Computed values

| compound | symmetry | case | theory | remark | anisotropic component (A∥ − A_iso)/2 of the ⁹¹Zr hyperfine tensor [MHz] |
|---|---|---|---|---|---|
| monoclinic O2Zr | P21/c | Sr_Zr–v_O center, charge -1, spin 1/2, on the O site with 3 Zr at a mean 2.09 Å, about C1 symmetry, nucleus: Zr with 6 O at 2.00 to 2.28 Å, 3.59 Å from the atom with the most spin | DD-PBE0 on HSE06 geometries | hardly checked against measurements for such a metal; the orbital term is left out, and may be large; the isotropic part lacks core polarization | -13.5 |